vdW-DF2 run on cubic tin (Sn) (Ia3̄, no. 206), (110) facet, 11.2 Å film, hydrogen-capped finished: density of states within about 0.2 eV of the Fermi level = 0.067 states/eV per atom
LDA run on MnP-type NiSi (Pnma), (001) surface, 10.9 Å film finished: density of states within about 0.2 eV of the Fermi level = 0.363 states/eV per atom
PBE run on monoclinic Ti₂WSi₆ (C2/m, no. 12), (001) facet, 9.1 Å film finished: density of states within about 0.2 eV of the Fermi level = 0.547 states/eV per atom
PBEsol run on trigonal Au₃AgIn (P3m1, no. 156), (112̄0) facet, 6.9 Å film (remark: doubtful) finished: density of states within about 0.2 eV of the Fermi level = 0.402 states/eV per atom
PBEsol run on trigonal palladium ditelluride (PdTe₂) (P3̄m1, no. 164), (112̄0) facet, 8.1 Å film (remark: doubtful) finished: density of states within about 0.2 eV of the Fermi level = 0.547 states/eV per atom
r²SCAN run on BaMg₂, (10-10) film, about 11 Å thick finished: density of states within about 0.2 eV of the Fermi level = 0.900 states/eV per atom
LDA run on ZrNbN2 (P-6m2) finished: density of states within about 0.2 eV of the Fermi level = 0.389 states/eV per atom, mean Fermi velocity = 4.203 10⁵ m/s
r2SCAN+rVV10 run on trigonal vanadium disulfide (VS₂) (P3̄m1, no. 164) finished: density of states within about 0.2 eV of the Fermi level = 0.734 states/eV per atom, mean Fermi velocity = 3.077 10⁵ m/s
LDA run on tetragonal ordered FeS₀.₅Se₀.₅ (P4mm, no. 99), sheet, 1 layer (remark: doubtful) finished: density of states within about 0.2 eV of the Fermi level = 0.607 states/eV per atom
r²SCAN run on tetragonal YRu₂Si₂ (I4/mmm, no. 139) finished: density of states within about 0.2 eV of the Fermi level = 0.463 states/eV per atom
PBE run on C14 SrMg2 (P63/mmc), (10-10) surface, 16.8 Å film finished: density of states within about 0.2 eV of the Fermi level = 0.826 states/eV per atom
PBEsol run on PtPdGeSi (Pmc21) finished: density of states within about 0.2 eV of the Fermi level = 0.243 states/eV per atom
r²SCAN run on cubic Pt₃Hg (Pm3̄m, no. 221) finished: density of states within about 0.2 eV of the Fermi level = 0.952 states/eV per atom, mean Fermi velocity = 4.011 10⁵ m/s
PBEsol run on monoclinic PdNi₄ (C2/m, no. 12), (100) facet, 7.2 Å film finished: density of states within about 0.2 eV of the Fermi level = 1.747 states/eV per atom, spin polarisation near the Fermi level = -79.42 %, largest spin moment on one atom = 0.768 μB
LDA run on vanadium monoboride (VB), (110) film, about 8 Å thick, with Ta for the outermost V finished: density of states within about 0.2 eV of the Fermi level = 0.611 states/eV per atom
PW91 run on C11b NbSi2 (I4/mmm), (001) surface, 4.1 Å film finished: density of states within about 0.2 eV of the Fermi level = 0.735 states/eV per atom